Calculated properties

Cu2ZrGeO6 in I4/mmm by r²SCAN => mean atomic volume 12.3 Å³ per atom
tetragonal GeSe₃ in P4₃ by r²SCAN+rVV10 => formation energy from the elements -0.22 eV/atom
orthorhombic Ni₉Ge in Pmmm by r²SCAN => mean atomic volume 10.8 Å³ per atom
trigonal YCuS₂ in P3m1 by r²SCAN => magnetization M 0.00 Bohr magnetons per atom
monoclinic W₂MoO₇ in P2/c by r²SCAN+U+rVV10 => largest atom-resolved magnetic moment 1.58 Bohr magnetons, saturation magnetisation μ_0M_s 0.00 T, lowest energy among non-FM spin configurations, referenced to FM -107 meV per magnetic atom
orthorhombic CrNiSi₂ in Pnma by r²SCAN => formation energy from the elements -0.28 eV/atom
orthorhombic AgGa₄P₃Se₂ in Cmc2₁ by r²SCAN+rVV10 => calculated band-gap energy 1.16 eV
trigonal ZnScGaZrN₄ in P3m1 by r²SCAN => mean atomic volume 11.8 Å³ per atom
V5Os3B12 in P-6m2, (10-14) surface by r²SCAN => surface formation energy 2.87 J m-2
rhombohedral BeSiO₃ in R-3, (0001) surface plane by r²SCAN => IP 7.24 eV
rock-salt YN, non-spin-polarized by r²SCAN => mass density 5.83 g cm⁻³, cohesive energy (E_coh) 6.41 eV/atom; vs experiment: YN (Fm-3m): cohesive energy = 6.203 eV per atom (heats of formation); YN (cubic, Fm-3m): density = 5.9 g/cm³ (theoretical (fully dense) density)
orthorhombic Ba₂IrO₅ in Pnma, (0 0 1) surface plane by r²SCAN => IP 3.37 eV
monoclinic Ni₃RuSb₃ in Cc by r²SCAN+rVV10 => mean atomic volume 16.2 Å³ per atom
CuPtMo2S6 in C2221 by r²SCAN+rVV10 => formation energy from the elements -0.71 eV/atom
hexagonal AuSbTe₃ in P6₃/mmc by r²SCAN+rVV10 => formation energy from the elements 0.12 eV/atom
hexagonal Ti₅FeSb₃ in P6₃/mcm, (11-20) surface plane by r²SCAN => surface formation energy 1.33 J m-2